First-principles data

Within OFR2, C2 Mg1 P1 Ti4 [P6̄m2] is found to have an atomic volume of 13.9 Å³ per atom.
Ca1 Cl1 I1 [C2/m] was studied in HSE06+D3, where its calculated band gap equals 5.38 eV.
ordered SnSi₁.₅Ge₀.₅C₂ [I4̄m2] was studied in DFT (r2SCAN), where its lattice constant a equals 3.413 Å, its length of lattice vector c equals 24.66 Å, its density equals 5.115 g cm⁻³ and its average nearest-neighbor distance equals 2.040 Å.
Hf1 S4 Sr2 [Pbam] was studied in DFT (r2SCAN) (remark: without LO-TO splitting), where its maximum zone-center phonon frequency (no LO-TO splitting) equals 337 cm-1.